Simulation summary

Calculations on monoclinic TiCoGeSi<sub>3</sub> (C2) with SevenNet-l3i5 (machine-learned potential) yield a volume of 13.6 Å³ per atom.